DFT results

crystal & space group & method & volume [Å³/atom] \\
\hline
trigonal C$_{3}$Ta$_{5}$Zr & P3m1, #156 & MACE-MPA-0 (machine-learned potential) & 14.2 \\